Simulation summary

Formula; Space group; System; Method; Remark; Result
bare, unpassivated (001) surface of the monoclinic polymorph of HfO2; -; "surface Hf atom (bonded to H and 6 O; 1.1 Å below the adsorbate-free surface's top heavy atom) beside reacted trisilylamine (split into H8NSi3 (on Hf and O) and H (on Hf)), adsorption density 0.95 nm⁻²"; r2SCAN+rVV10; "the surface is metastable, as it has a lower form; other products may be lower"; "bond length Hf-H 2.00 Å; shortest bond length Hf-O 2.01 Å; longest bond length Hf-O 2.28 Å"
4H-SiC; P63mc; Re on Si's site, 4H polytype, charge +2, spin 1/2, on the quasi-cubic site of Si, about C1 symmetry, nucleus: Si with 4 C at 1.87 to 1.92 Å, 3.17 Å from the atom with the most spin; PBEsol on HSE06 geometries; -; net spin on the atom (in its Voronoi cell) 0.027 electrons
GaN (gallium mononitride); -; Fe interstitial (Fe_{i}), orientation-averaged, defect charge +3, spin moment 5 μB, concentration 1·10²⁰ cm⁻³, neglecting scattering by free electrons and holes; PBEsol (partly with r2SCAN force constants) + T-matrix and Boltzmann transport; "the same calculation in r2SCAN missed its lab check on dopants that give free carriers; the defect's scattering is probably a little low; leaves out scattering by the defect's spin or reorientation"; lattice thermal conductivity at 300 K (with only the defect's force-constant change, as if it had no mass) 101 W/(m K)
amorphous In-Zn mixed oxide with a molar In-to-Zn ratio of 1:2; -; "O atom (neighbours Zn at 1.84 Å (which has 3 O), Zn at 1.89 Å (4 O), In at 2.02 Å (5 O); 3.56 Å from the defect) at an O vacancy (charge 0; the missing O was bonded to 1 In and 3 Zn; nearest metals Zn at 1.7 Å, In at 2.4 Å, Zn at 2.4 Å, Zn at 2.7 Å and Zn at 3.0 Å), spectral broadening 1 eV, measured ZnO peak used as the energy calibration standard"; r2SCAN with half a core hole; "not checked against measurements; a learned potential made the glass"; "peak cross-section of the O K-edge absorption (1st of 2 peaks) 0.67 Mb; peak cross-section of the O K-edge absorption (2nd of 2 peaks) 1.24 Mb"
0.25 ML O(fcc)/Ir(111)-(2×2); -; "C atom (in C7H9; bonded to H and 2 C, and to Ir of the surface; one of 2 alike) of the adsorbed product of the step Ru(EtCp)2 → Ru(EtCp)* + EtCp*, adsorption density 0.98 nm⁻²"; RPBE ΔSCF on r2SCAN+rVV10 geometries; "its lab check passed, but had no case like this; the product may have lower forms"; core-level C 1s binding energy (from the Fermi level, calibrated to one measured line) 283.71 eV
bare Rh(111) surface; -; "gain peak (mostly the antisymmetric C-H stretch of CH3 bonded to C; the higher in wavenumber of 2 such) in the infrared difference spectrum (after less before, reacting groups only, field normal to the surface, 20 cm-1 line width) of the step ZnEt2 → ZnEt* + Et*, cell area 1.0 nm²"; r2SCAN+rVV10; "such values missed their lab check in r2SCAN+rVV10; the product may have lower forms"; harmonic wavenumber 3035 cm-1
the gas-phase reaction Sc(OEt)3 + H2O → Sc(OH)(OEt)2 + EtOH; -; -; PBE0-D3(BJ); not checked against measurements; reaction entropy at 298 K and 1 bar 18 J/(mol K)
cleavage of Si–P in Si(OH)3–PH2 by OH⁻ (aq.), phosphorus-doped Si cluster model; -; microsolvated by 3 extra waters, 1 mol/L etchant, associative route; r2SCAN-D4/SMD//B3LYP-D4; this method missed its lab check; "Gibbs energy of the reactant complex relative to the separated reactants (25 °C) -19.2 kJ/mol; Gibbs energy of the first transition state relative to the separated reactants (Si-O forms and H transfer, 25 °C) 36.2 kJ/mol; Gibbs energy of the first intermediate relative to the separated reactants (adduct, 25 °C) 11.1 kJ/mol; Gibbs energy of the second intermediate relative to the separated reactants (with the bond broken and a new group on the center, 25 °C) -41.6 kJ/mol; Gibbs energy of the third transition state relative to the separated reactants (H transfer, 25 °C) -39.7 kJ/mol; Gibbs energy of the product complex relative to the separated reactants (25 °C) -90.2 kJ/mol"
H2O adsorbed on Ru(0001) already carrying 5.9 C2H5 adsorbates per square nanometre; -; surface cell area 1.02 nm²; rev-vdW-DF2; -; longest O-H bond length within the adsorbate 0.98 Å
the reaction Al(C2H5)3* → Al(C2H5)2* + C2H5* on Al/Ni-terminated NiAl(110) precovered with 3.0 Me-amd per nm²; -; 1.64 nm² cell, Me-amd: N,N'-dimethylacetamidinate; RPBE//rev-vdW-DF2; "the barrier may be too high, as the path starts above the reactants' lowest state; it binds differently on the clean surface; the clean surface's cell may differ in width"; energy of the transition state less that on the clean surface, both relative to the gas 4.60 eV
Ru2Al3; I4/mmm; interstitial He, another low site, He next to 1 Al and 1 Ru, 1.14 Å from the nearest ideal Al site; PBEsol on rescaled r2SCAN geometries; not checked against measurements; "relative energy (above r2SCAN's most stable site, which has He next to 2 Ru; without zero-point energy) 0.16 eV"
α-cristobalite SiO2(101) surface with 4.9 single silanol groups per nm²; -; "band of the Si-O stretch of OH bonded to Si (mixed with the motion of the slab's own bonds; the lower in wavenumber of 2 such; one mode per cell) at the reacting site before the step O-HfCl3* + H2O2 → O-HfCl2(OOH)* + HCl (earlier: HfCl4 binds at O-H and loses Cl as HCl), cell area 1.6 nm²"; HSE06-D3(BJ); not checked against measurements; infrared intensity (per cell, field normal to the surface) 29 km/mol
gaseous NbCl4(SMe); -; name: tetrachloro(methanethiolato)niobium; binary-encounter-Bethe (BEB) theory on G0W0 levels//ωB97X-D3(BJ); not checked against measurements; "total electron-impact ionization cross section at 10 eV 0.00766 Å²; total electron-impact ionization cross section at 12 eV 0.737 Å²; total electron-impact ionization cross section at 15 eV 4.04 Å²; total electron-impact ionization cross section at 20 eV 10.4 Å²; total electron-impact ionization cross section at 30 eV 18.5 Å²; total electron-impact ionization cross section at 50 eV 24.5 Å²"
rutile titanium(IV) oxide; -; substitutional Ir on the Ti site (IrTi), μ_tot(q = 0) = 1 μB, μ_tot(q = -1) = 0 μB; DFT-r2SCAN; depends on the cell's size; "mass-weighted displacement ΔQ between the charge states (0/-1) 1.21 amu^½ Å; largest displacement of an atom between the charge states (0/-1) 0.07 Å"
TaN; P-6m2; dissolved Bi, rich limits set by the pure elements or spontaneous vacancies, ignoring other compounds; RPBE on r2SCAN geometries; "the same calculation in r2SCAN missed its lab check; this route is in doubt"; "equilibrium activation energy of diffusion by Ta vacancies, from its most stable site (Ta-rich) 5.86 eV; equilibrium activation energy of diffusion by N vacancies, from its most stable site (Ta-rich) 10.07 eV; equilibrium activation energy of diffusion by Ta vacancies, from its most stable site (N-rich) 3.97 eV; equilibrium activation energy of diffusion by N vacancies, from its most stable site (N-rich) 15.74 eV"
NbAs (niobium monoarsenide); I4_1md; freestanding (112) thin film (t = 0.68 nm), thickness: 6 atomic layers, termination: asymmetric (Nb on top), adsorbate: Cl (ordered, top side only), coverage: 3.2 atoms/nm²; DFT-r2SCAN; "magnetic here, unlike the bulk, perhaps spuriously; functionals differ widely on its moments"; density of states at the Fermi level (per atom of the conductor) 0.223 states/(eV atom)
amorphous In-Ga-Zn oxide (In:Ga:Zn = 3:1:1); -; O atom (bonded to 3 In at 2.02 to 2.08 Å), defect-free, quenched sample 5; r2SCAN with semicore states; "such values missed their lab check; a learned potential made the glass"; quadrupole coupling C_Q of ¹⁷O 4.92 MHz
an O vacancy with added N near the interface of amorphous HfO2 on amorphous SiO2; -; 5.5 Å into the amorphous HfO2 from interface 1; HISS; "one site in one model; a metastable level in HSE06; includes a wider rearrangement of the stack; the same calculation in HSE06 missed its lab check"; transition level above valence band of amorphous HfO2 (+2/+1) 2.82 eV
aqueous [Ta(C5H8NO4)(OH)4(H2O)]; -; "octahedral, singlet, ligand bound by 1 carboxyl O, protonated at amine N; ligand, in any protonation state: L-glutamate"; B3LYP-D4/C-PCM with no outer waters; -; highest harmonic wavenumber 3837 cm-1
reaction cyclo[C(CH3)(SiCl3)CHCHCHCH]* → cyclo[C(CH3)(SiCl2)CHCHCHCH]* + Cl* on Si-terminated ZrSi2(021) (axes c < a < b); -; -; optB88-vdW//rev-vdW-DF2; not checked against measurements; reaction energy (each species adsorbed separately) -1.08 eV
glassy Zr2Al2O7; -; one Ar atom, at one cell's bottleneck, in a ring of 4 Al, 1 Zr and 5 O atoms, centred 2.17 Å from the nearest atom of the undisturbed glass, closest contact Ar to O 2.39 Å; r2SCAN+rVV10; "not checked against measurements; a learned potential made the glass; bonds of the glass change; a lower path may be missing"; "barrier to permeation (highest point of the easiest path through the glass, relative to the free gas) 5.25 eV; barrier to diffusion (highest point of the easiest path through the glass, relative to the lowest site) 4.17 eV; zero-point correction to the barrier to permeation 0.04 eV"
reaction RuCl2(CO)3* → RuCl2(CO)2* + CO* on Ru/Si-terminated CsCl-type RuSi(110) precovered with 16.5 Ru per nm²; -; surface cell area 0.97 nm²; harmonic transition-state theory on RPBE//rev-vdW-DF2; "the surface itself rearranges; the program warned about an electronic state; may be too fast, as any rise to the separated fragments isn't counted"; log10 of the reaction probability per collision from the gas (300 °C) 0.0
Ge–O bond cleavage by F⁻ in the germanium silicate cluster model GeF3-OSi(OH)3 in aqueous solution; -; microsolvated by 3 extra waters, 1 mol/L etchant, associative route; ωB97M-V/SMD//B3LYP-D4; this method missed its lab check; "electronic energy of the reactant complex relative to the separated reactants -68.7 kJ/mol; electronic energy of the first intermediate relative to the separated reactants (adduct) -160.9 kJ/mol; electronic energy of the second transition state relative to the separated reactants (Ge-O forms) -143.1 kJ/mol; electronic energy of the second intermediate relative to the separated reactants (adduct) -185.7 kJ/mol; electronic energy of the third transition state relative to the separated reactants (2 H transfers) -141.8 kJ/mol; electronic energy of the third intermediate relative to the separated reactants (adduct) -160.5 kJ/mol"
Al(C2H5)2* + ZrF4* → Al(C2H5)2F* + ZrF3* over Al-terminated ZrAl3(110) in the D0_23 structure; -; -; harmonic transition-state theory on rev-vdW-DF2; "this method missed its lab check on barriers; a reactant or product has no intact minimum"; log10 of the backward rate constant in s⁻¹ (300 °C, per site at unit coverages) 10.4
bare GaAs(111)B surface in its (2×2) phase; -; neutral Cd atom on Ga's site, 1.66 nm² surface cell; HSE06-D3(BJ)//r2SCAN+rVV10; "r2SCAN+rVV10 missed its lab check; its electronic state is in doubt"; segregation energy from the sixth atomic layer to the second atomic layer (negative if favourable) -0.17 eV
diffusion of the pair of substitutional S and a vacancy on Al sites along the (211) twin boundary in θ-CuAl2; -; -; RPBE; "not checked against measurements; a lower path may exist"; "migration barrier (along [01-1]) 0.71 eV; migration barrier (in the plane, perpendicular to [01-1]) 0.71 eV; migration barrier in the easiest direction minus the bulk's -0.09 eV; migration barrier in the easiest direction minus the bulk's, plus the segregation energy -0.60 eV"
clean AlAs(001) with a c(4×4)β surface reconstruction; -; reaction AsH3(g) → AsH2* + H* (dissociative adsorption) at the two atoms of one dimer (bare As and bare As), centre dimer within its dimer block, A = 1.28 nm²; RPBE//r2SCAN+rVV10; not checked against measurements; adsorption energy before reaction (negative if bound) 0.16 eV
H* on I-precovered, Co/Si-terminated CoSi(100) (5.1 I/nm²); -; surface cell area 1.17 nm²; r2SCAN+rVV10//rev-vdW-DF2; "the same calculation in rev-vdW-DF2 missed its lab check on clean surfaces; the search may have missed a lower arrangement of the layer; the slab's lower magnetic state isn't used"; "formation energy (against H2(g)) -0.28 eV; change in adsorption energy from the clean surface (positive if weaker) 0.01 eV"
Ta(110) clean surface; -; "reaction Co(C5H5)(CO)* → Co(C5H5)* + CO* (further dissociation; following CoCp(CO)2 → Co(C5H5)(CO)* + CO*; the grafted Co is bonded to four Ta of the surface), 1.23 nm² surface cell"; r2SCAN+rVV10; -; zero-point correction to the reaction energy -0.01 eV
the reaction SiH3Cl* → SiH2Cl* + H* on Si-terminated tetragonal WSi2(112) precovered with 8.0 Cl per nm²; -; 1.24 nm² cell; optB88-vdW//rev-vdW-DF2; "the same calculation in rev-vdW-DF2 missed its lab check on clean surfaces' barriers; the layer has a lower arrangement that the search missed; the surface itself rearranges; the layer rearranges into a higher form than its reference, and a lower one may exist; may include a further rebuilding of the surface; the clean surface's value is doubtful; it binds differently on the clean surface"; energy of the transition state less that on the clean surface, both relative to the gas 1.09 eV
substitutional In on the P site in freestanding single-layer black phosphorus; -; -; r2SCAN+rVV10; not checked against measurements; "formation energy when neutral (from solid In and black P) 0.85 eV; formation energy when neutral (with P from the monolayer itself and the rest from the elements) 0.94 eV"
fluorine incorporated in place of oxygen in an amorphous In-Ga-O network (In-to-Ga ratio of 1 to 1); -; on a threefold O site with Ga (1.88, 1.90 Å) and In (2.18 Å) neighbors in the defect-free host, Fermi energy at the conduction band edge, with respect to ½F2 and ½O2; HSE06 (relaxed in HSE06); "a learned potential made the glass; not checked against measurements; one site in one model; a lower form exists; may include the glass's own relaxation; it settled at another place or with other bonds"; formation energy (charge +1) -0.83 eV